Ir (space group Fm-3m), in shear on (001) along [110], other stresses relaxed
functional: r2SCAN
lowest Christoffel eigenvalue ρv² over all propagation directions at 7% shear strain: 150.3 GPa

tungsten disilicide (space group I4/mmm), C11b structure, in shear on (010) along [100], other stresses relaxed
functional: r2SCAN
lowest Christoffel eigenvalue ρv² over all propagation directions at 14% shear strain: 112.0 GPa

alumina (space group R-3c), corundum-type structure, in biaxial tension in (0001), equal strains in the plane, free along its normal
functional: r2SCAN
smallest elastic wave modulus when biaxially strained by 10%: 57.4 GPa
smallest elastic wave modulus when biaxially strained by 14%: 15.9 GPa

HfO2 (space group P21/c), baddeleyite structure, axes a < b < c, β = 100°, in tension along [010], other stresses relaxed
functional: r2SCAN
effective elastic modulus of the slowest sound wave at tensile strain ε = 10%: 51.3 GPa

NiAl (space group Pm-3m), in compression along [100], other stresses relaxed
functional: r2SCAN
ρv² of the softest acoustic phonon as q → 0 (compressive strain ε = 8%): 12.0 GPa
ρv² of the softest acoustic phonon as q → 0 (compressive strain ε = 10%): 6.2 GPa

Ta (space group Im-3m), in biaxial tension in (111), equal strains in the plane, free along its normal
functional: r2SCAN
remark: past the first instability in r2SCAN
smallest elastic wave modulus when biaxially strained by 8%: 21.9 GPa
smallest elastic wave modulus when biaxially strained by 12%: 13.6 GPa
smallest elastic wave modulus when biaxially strained by 20%: -4.6 GPa

titanium aluminide (space group P4/mmm), L10 structure, in tension along [001], other stresses relaxed
functional: r2SCAN
remark: past the first instability in r2SCAN
effective elastic modulus of the slowest sound wave at tensile strain ε = 20%: -2.3 GPa
effective elastic modulus of the slowest sound wave at tensile strain ε = 30%: -17.6 GPa

molybdenum disilicide (space group I4/mmm), C11b structure, under a constant hydrostatic pressure of 8 GPa, in shear on (110) along [1-11], other stresses relaxed, stress and strain counted from the hydrostatic state
functional: r2SCAN
lowest Christoffel eigenvalue ρv² over all propagation directions at 21% shear strain: 55.9 GPa

rhodium aluminide (space group Pm-3m), in shear on (112) along [-1-11], other stresses relaxed
functional: r2SCAN
lowest Christoffel eigenvalue ρv² over all propagation directions at 28% shear strain: 26.3 GPa

Ru (space group Fm-3m), in tension along [111], other stresses relaxed
functional: r2SCAN
effective elastic modulus of the slowest sound wave at tensile strain ε = 2.5%: 114.4 GPa

GaN (space group P63mc), wurtzite structure, in uniaxial strain normal to (11-20), lateral lattice held
functional: r2SCAN
effective elastic modulus of the slowest sound wave at tensile strain ε = 21%: 1.3 GPa

W (space group Im-3m), in compression along [100], other stresses relaxed
functional: r2SCAN
ρv² of the softest acoustic phonon as q → 0 (compressive strain ε = 10%): 39.8 GPa

germanium (space group Fd-3m), in shear on (111) along [1-10], other stresses relaxed
functional: r2SCAN
lowest Christoffel eigenvalue ρv² over all propagation directions at 21% shear strain: 11.4 GPa

cobalt disilicide (space group Fm-3m), fluorite-type structure, in biaxial tension in (110), equal strains in the plane, free along its normal
functional: r2SCAN
remark: past the first instability in r2SCAN
smallest elastic wave modulus when biaxially strained by 6%: 16.5 GPa
smallest elastic wave modulus when biaxially strained by 8%: 30.8 GPa
smallest elastic wave modulus when biaxially strained by 13.5%: -17.8 GPa

TiN (space group Fm-3m), in tension along [111], other stresses relaxed
functional: r2SCAN
remark: past the first instability in r2SCAN
effective elastic modulus of the slowest sound wave at tensile strain ε = 17.5%: 29.6 GPa
effective elastic modulus of the slowest sound wave at tensile strain ε = 20%: 0.5 GPa
effective elastic modulus of the slowest sound wave at tensile strain ε = 22.5%: -29.2 GPa
effective elastic modulus of the slowest sound wave at tensile strain ε = 25%: -57.1 GPa
effective elastic modulus of the slowest sound wave at tensile strain ε = 37.5%: -147.5 GPa

gallium arsenide (space group F-43m), in hydrostatic tension
functional: r2SCAN
effective elastic constant of the slowest sound wave at a mean linear strain of 12%: 19.6 GPa

LiNbO3 (space group R3c), LiNbO3-type structure, in uniaxial strain normal to (0001), lateral lattice held
functional: r2SCAN
remark: past the first instability in r2SCAN
effective elastic modulus of the slowest sound wave at tensile strain ε = 12%: -13.3 GPa
effective elastic modulus of the slowest sound wave at tensile strain ε = 15%: -25.0 GPa

ruthenium aluminide (space group Pm-3m), under a constant hydrostatic pressure of 4 GPa, in tension along [100], other stresses relaxed, stress and strain counted from the hydrostatic state
functional: r2SCAN
effective elastic modulus of the slowest sound wave at tensile strain ε = 15%: 57.0 GPa